compound  symmetry  system  method  remark  work function Φ [eV]  lab value
tetragonal TiAuAl intermetallic  I4mm, no. 107  (1 1 0)-oriented surface, 10.4 Å film  AM05  -  4.05  -
orthorhombic ScGe (scandium monogermanide)  Pnma, no. 62  (0 0 1)-oriented surface, 10.8 Å film  MVS  -  3.92  -
cubic barium nickel antimonide (BaNiSb)  P2₁3, no. 198  (0 0 1)-oriented surface, 13.6 Å film  MS0  -  3.04  -
tetragonal SrRhGa₃ intermetallic  I4mm, no. 107  (1 0 0)-oriented surface, 10.8 Å film  r2SCAN+SOC  -  3.63  -
cubic radium lutetium molybdenum oxide (Ra₂LuMoO₆)  Fm-3m, no. 225  (1 1 0)-oriented surface, 5.9 Å film  HISS  -  3.17  -
tetragonal scandium zirconium nitride (Sc₄ZrN₄)  I4/m, no. 87  (1 0 0)-oriented surface, 10.7 Å film  PBEsol  -  2.60  -
monoclinic Sr₃Ir₂Ga₄ intermetallic  C2/m, no. 12  (0 1 0)-oriented surface, 6.7 Å film  HSE12s  -  3.15  -
LaSc₂Al₃ intermetallic  -  thin film exposing the (110) face, about 12 Å thick (on the ordered crystal's own axes)  SCAN+rVV10  -  3.51  -
orthorhombic YbAu₃ intermetallic  Pmmn, no. 59  (1 0 0)-oriented surface, 9.9 Å film  HSE06  -  3.94  -
BaAg5Zn2  Immm  (010) surface, 11.4 Å film  BLYP  -  2.87  -
orthorhombic copper mercury tin sulfide (Cu₂HgSnS₄)  Pmn2₁, no. 31  (0 1 0)-oriented surface, 13.4 Å film  PBEsol  -  5.17  -
Hf₂PtS₃Se₃  -  phosphorus at the selenium position (site 1 of 3) in a sheet, 1 in 9  r2SCAN  doubtful  5.98  -
orthorhombic SrZn₂Al₅ intermetallic  Immm, no. 71  (0 1 0)-oriented surface, 18.3 Å film  PBEsol  -  4.04  -
tetragonal Ta₆CrRu intermetallic  I4/mmm, no. 139  (1 0 0)-oriented surface, 4.5 Å film  HSE06  -  4.61  -
rhombohedral SrMgPd₄Sn₂ intermetallic  R-3m, no. 166  (11-20)-oriented surface, 6.8 Å film  HSE06  -  3.84  -
tetragonal CoCuSn₄ intermetallic  P4/mmm, no. 123  (1 0 1)-oriented surface, 7.2 Å film  r2SCAN  doubtful: the cells may be in different spin or electronic states, so their differences needn't come from the stated change  4.45  -
trigonal hafnium zirconium niobium sulfide (HfZrNbS₆)  P312, no. 149  nanosheet, 1 layer  HSE06+D3(BJ)  -  5.39  -
tetragonal PdTl₂ intermetallic  I4/mcm, no. 140  (1 0 1)-oriented surface, 4.4 Å film  SG4  -  3.79  -
rhombohedral Be₆NiZn intermetallic  R-3m, no. 166  (11-20)-oriented surface, 9.2 Å film  SG4  -  4.99  -
AlB2-type hafnium diboride(10-11) surface  P6/mmm, no. 191  10.6 Å film  PBEsol  -  4.35  HfB2 (P6/mmm): work function = 3.83 eV
orthorhombic Sr₃As₂ (tristrontium diarsenide)  Immm, no. 71  (1 0 0)-oriented surface, 9.1 Å film  rev-vdW-DF2  -  3.02  -
monoclinic YIr₃ intermetallic  C2/m, no. 12  (1 0 0)-oriented surface, 8.6 Å film  r2SCAN+rVV10  -  4.48  -
tetragonal BaAu₂GaAl intermetallic  I-4m2, no. 119  (1 0 0)-oriented surface, 4.5 Å film  HSE06  -  3.24  -
Pd2NiGe4  R-3m  (11-20) surface, 7.7 Å film  HSE12s  -  4.68  -